We ran rVV10 on a 2D form of BiSbTe3 (Pmn2_1) (1 layer) and found that its electron affinity (EA) is 4.36 eV.

We ran PET-OMAD-S (machine-learned potential) on CaZn2P2(10-11) (P-3m1) (9.2 Å film) and found that its γ_surf is 1.05 J/m².

When a neutral Se-on-Mo antisite in TiMoSe4 (Cm) (36-atom cell) is calculated with r²SCAN+D3(BJ), the density of states N(E) averaged over approximately EF ± 0.4 eV is 0.412 states/eV per atom.

When the (100) surface of CrIr (Pmma) (12.5 Å film) is calculated with PBEsol, the γ_surf is 2.89 J/m².